Computed values

Within DFT-r2SCAN, SmCo2Si2 [I4/mmm] is found to have a volume of 15.2 Å^3/atom. Within SevenNet-l3i5 (machine-learned potential), La2InGaO6 [P21/c] is found to have an incompressibility of 150 GPa.